DFT results

rhombohedral LaNiPtZn in R3m by r2SCAN -> Pt 5d PDOS per atom integrated over occupied states 9.1, centre of gravity of the occupied Pt 5d states with respect to the Fermi energy -3.53 eV, Zn 3d PDOS per atom integrated over occupied states 10, centre of gravity of the occupied Zn 3d states with respect to the Fermi energy -7.33 eV
rhombohedral AgVO3 in R-3 by r2SCAN -> electron effective mass 4.00 mₑ
trigonal FrGa(SO4)2 in P-3 by HSE06 -> theoretical smallest direct gap 6.97 eV, theoretical band gap with SOC 6.80 eV, theoretical direct band gap with SOC 6.97 eV
monoclinic CaLa2ScTe4 in P2/m by r²SCAN+rVV10 -> average Bader volume of Ca 14.1 Å^3, average Bader volume of La 24.9 Å^3, average Bader volume of Sc 13.3 Å^3, average Bader volume of Te 42.4 Å^3
Ba2NbWO6 in Fm-3m by r²SCAN+U -> electron effective mass for density of states calculations 1.6 mₑ, effective DOS Nc (T = 300 K) 5.1e+19 per cm³, energy separation to the next conduction band of the same spin 0.71 eV, valence-band hole effective mass 1.4 mₑ, valence-band density-of-states effective mass 3.0 mₑ, VB effective density of states at room temperature 1.3e+20 per cm³
monoclinic Ta6NbMo2 in C2/m by r2SCAN -> elastic constant C44 50.8 GPa, elastic constant C55 69.0 GPa, elastic constant C66 62.0 GPa, elastic constant C15 6.7 GPa, elastic constant C25 -0.1 GPa, elastic constant C35 -8.8 GPa
monoclinic C3H9N9O in P2_1 by r²SCAN+rVV10 -> formation enthalpy -0.25 eV per atom
Sr2CaGaO in P4/mmm by r²SCAN+rVV10 -> C_abs/V of a small sphere in water (400–700 nm) 20 μm²/μm³, C_abs/V of a small sphere in water (700–1350 nm) 8.3 μm²/μm³